amorphous In-Ga-Zn oxide (In:Ga:Zn = 2:1:1), In atom (bonded to 6 O; 2.91 Å from the defect) at interstitial H (charge +1; as a hydroxyl; nearest metals Zn at 2.4 Å, In at 2.6 Å, Zn at 2.6 Å, Ga at 2.7 Å and In at 2.8 Å)
functional: LAK on r²SCAN geometries
remark: such values missed their lab check, which had only other elements; a learned potential made the glass; includes a lasting rearrangement of the glass
quadrupole coupling C_Q of ¹¹⁵In: 252 MHz

InGaZnO4 (amorphous, quench rate = 270 K/ps), In atom (bonded to 4 O and 1 H; to 4 O without the defect; 1.97 Å from the defect) at an O vacancy holding two H (charge 0; as two H on metals; the missing O was bonded to 2 In and 2 Ga; nearest metals Ga at 1.8 Å, In at 2.1 Å, Ga at 2.4 Å, In at 2.5 Å and In at 3.6 Å)
functional: LAK on r²SCAN geometries
remark: such values missed their lab check, which had only other elements; a learned potential made the glass
quadrupole coupling C_Q of ¹¹⁵In: -81 MHz

In2O3 with an amorphous structure, In atom (bonded to 6 O at 2.15 to 2.42 Å), quenched, defect-free, sample ID 4
functional: r²SCAN with semicore states
remark: such values missed their lab check, which had only other elements; a learned potential made the glass
quadrupole coupling C_Q of ¹¹⁵In: 137 MHz

amorphous In-Ga-Zn oxide (In:Ga:Zn = 2:2:1), In atom (bonded to 5 O; 2.67 Å from the defect) at interstitial H (charge +1; as a hydroxyl; nearest metals Zn at 2.4 Å, Zn at 2.6 Å, In at 2.7 Å, In at 2.7 Å and In at 2.8 Å)
functional: LAK on r²SCAN geometries
remark: such values missed their lab check, which had only other elements; a learned potential made the glass
quadrupole coupling C_Q of ¹¹⁵In: -190 MHz

amorphous In-Ga-Zn oxide (In:Ga:Zn = 1:3:6), In atom (neighbours O at 2.05, 2.21, 2.24 and 2.30 Å; H at 1.72 Å; nearest metal Zn at 3.02 Å; 1.72 Å from the defect) at an O vacancy holding two H (charge 0; as two H on metals; the missing O was bonded to 1 In, 1 Ga and 2 Zn; nearest metals Ga at 1.8 Å, Zn at 1.8 Å, Zn at 2.5 Å, In at 2.9 Å and Zn at 3.5 Å)
functional: HSE06 on r²SCAN geometries
remark: such values missed their lab check, which had only other elements; a learned potential made the glass; includes a lasting rearrangement of the glass
quadrupole coupling C_Q of ¹¹⁵In: -595 MHz
field-gradient asymmetry η: 0.70

non-crystalline In-Zn oxide of metal composition In:Zn = 1:3, In atom (bonded to 5 O at 2.02 to 2.56 Å), quenched, defect-free, sample ID 4
functional: HSE06 on r²SCAN geometries
remark: such values missed their lab check, which had only other elements; a learned potential made the glass
quadrupole coupling C_Q of ¹¹⁵In: -265 MHz

amorphous indium gallium zinc oxide with an atomic ratio of In:Ga:Zn = 10:1:1, In atom (neighbours O at 2.01, 2.05, 2.08, 2.26 and 2.34 Å; nearest metal In at 3.27 Å; 2.51 Å from the defect) at an O vacancy (charge +2; the missing O was bonded to 3 In and 1 Zn; nearest metals In at 2.5 Å, In at 2.5 Å, In at 2.6 Å, Zn at 2.7 Å and In at 3.3 Å)
functional: r2SCAN
remark: such values missed their lab check, which had only other elements; a learned potential made the glass; the sign means little, as η is near 1
quadrupole coupling C_Q of ¹¹⁵In: -272 MHz
field-gradient asymmetry η: 0.98

non-crystalline In-Ga oxide of metal composition In:Ga = 3:1, In atom (bonded to 5 O; 3.87 Å from the defect) at interstitial H (charge -1; as a hydroxyl; nearest metals In at 2.7 Å, In at 2.7 Å, In at 2.7 Å, In at 2.8 Å and In at 2.9 Å)
functional: r2SCAN
remark: such values missed their lab check, which had only other elements; a learned potential made the glass; it may ionize in a larger cell; metals trap two of the electrons, and in HSE06 such forms are almost never as stable as charge +1
quadrupole coupling C_Q of ¹¹⁵In: -141 MHz
field-gradient asymmetry η: 0.55

amorphous In-Zn oxide (In:Zn = 1:5), In atom (bonded to 5 O at 2.12 to 2.24 Å), defect-free, quenched sample 1
functional: r²SCAN with semicore states
remark: such values missed their lab check, which had only other elements; a learned potential made the glass
quadrupole coupling C_Q of ¹¹⁵In: -175 MHz

non-crystalline In-Ga oxide of metal composition In:Ga = 2:1, In atom (bonded to 6 O; to 5 O without the defect; 2.73 Å from the defect) at interstitial H (charge +1; as a hydroxyl; nearest metals Ga at 2.4 Å, In at 2.7 Å, Ga at 2.8 Å, Ga at 3.0 Å and In at 3.2 Å)
functional: HSE06 on r²SCAN geometries
remark: such values missed their lab check, which had only other elements; a learned potential made the glass; the sign means little, as η is near 1
quadrupole coupling C_Q of ¹¹⁵In: -271 MHz

non-crystalline In-Zn oxide of metal composition In:Zn = 1:1, In atom (with a share of the trapped electrons; neighbours O at 2.18, 2.21, 2.27, 2.35 and 2.41 Å; nearest metal Zn at 2.71 Å; 2.0 Å from the defect) at an O vacancy (charge 0; the missing O was bonded to 2 In and 3 Zn; nearest metals Zn at 1.7 Å, In at 2.0 Å, Zn at 2.2 Å, Zn at 2.6 Å and In at 2.6 Å)
functional: r2SCAN
remark: such values missed their lab check, which had only other elements; a learned potential made the glass; the sign means little, as η is near 1
quadrupole coupling C_Q of ¹¹⁵In: 207 MHz
field-gradient asymmetry η: 0.85

non-crystalline In-Ga oxide of metal composition In:Ga = 1:1, In atom (bonded to 6 O; 3.71 Å from the defect) at an O vacancy holding two H (charge +2; as one H on metal and a hydroxyl; the missing O was bonded to 2 In and 1 Ga; nearest metals Ga at 1.9 Å, In at 2.3 Å, In at 2.3 Å, Ga at 3.6 Å and In at 3.7 Å)
functional: HSE06 on r²SCAN geometries
remark: such values missed their lab check, which had only other elements; a learned potential made the glass
quadrupole coupling C_Q of ¹¹⁵In: -150 MHz

amorphous indium gallium zinc oxide with an atomic ratio of In:Ga:Zn = 3:1:1, In atom (bonded to 5 O; to 6 O without the defect; 3.09 Å from the defect) at interstitial H (charge +1; as a hydroxyl; nearest metals Ga at 2.4 Å, Zn at 2.7 Å, Zn at 2.8 Å, Zn at 2.9 Å and Ga at 3.0 Å)
functional: HSE06 on r²SCAN geometries
remark: such values missed their lab check, which had only other elements; a learned potential made the glass
quadrupole coupling C_Q of ¹¹⁵In: -439 MHz

amorphous indium gallium zinc oxide with an atomic ratio of In:Ga:Zn = 4:2:3, In atom (bonded to 6 O at 2.12 to 2.25 Å), quenched, defect-free, sample ID 1
functional: LAK on r²SCAN geometries
remark: such values missed their lab check, which had only other elements; a learned potential made the glass
quadrupole coupling C_Q of ¹¹⁵In: 157 MHz

amorphous In-Ga-Zn oxide (In:Ga:Zn = 3:2:1), In atom (bonded to 5 O; 3.13 Å from the defect) at interstitial H (charge +1; as a hydroxyl; nearest metals In at 2.6 Å, Ga at 2.6 Å, In at 2.8 Å, In at 3.1 Å and In at 3.1 Å)
functional: HSE06 on r²SCAN geometries
remark: such values missed their lab check, which had only other elements; a learned potential made the glass; includes a lasting rearrangement of the glass
quadrupole coupling C_Q of ¹¹⁵In: -220 MHz

amorphous In-Ga-Zn oxide (In:Ga:Zn = 1:2:1), In atom (bonded to 5 O; to 4 O without the defect; 3.95 Å from the defect) at an O vacancy (charge 0; the missing O was bonded to 2 Ga and 1 Zn; nearest metals Zn at 1.6 Å, Ga at 1.6 Å, Ga at 1.6 Å, Ga at 3.1 Å and Ga at 3.3 Å)
functional: LAK on r²SCAN geometries
remark: such values missed their lab check, which had only other elements; a learned potential made the glass
quadrupole coupling C_Q of ¹¹⁵In: -367 MHz